Computed values

With HSE12, we obtain for a Zn3Se2Te(0 1 0) slab (space group Cc) (slab thickness = 12.3 Å) a VBM depth below vacuum of 6.24 eV.
Calculations on a TlBeCl3(1 1 0) slab (space group C2/m) (slab thickness = 6.8 Å) with DFT (r2SCAN) yield an electron affinity of 2.23 eV.